{"compound": "hydroxylated α-cristobalite SiO2(101) (single silanols, 4.9 OH/nm²)", "system": "N atom (in C8H22HfN3; bonded to 2 H and Hf; accepting an H bond from O) of the adsorbed product of the step O-Hf(NEt2)3* + NH3 → O-Hf(NH2)(NEt2)2* + HNEt2 (earlier: Hf(NEt2)4 binds at O-H and loses NEt2 as HNEt2), coverage 0.61 × 10¹⁴ cm⁻²", "method": "r2SCAN ΔSCF on r2SCAN+rVV10 geometries", "remark": "not checked against measurements; the product may have lower forms", "E_B(N 1s) − E_B(N 1s of N bonded to 3 H in gas-phase NH3) [eV]": -2.14, "initial-state contribution to the N 1s core-level shift relative to N bonded to 3 H in gas-phase NH3 [eV]": 0.15, "electronic relaxation part of the nitrogen 1s XPS shift, referenced to N attached to 3 H in NH3 vapour [eV]": -2.29}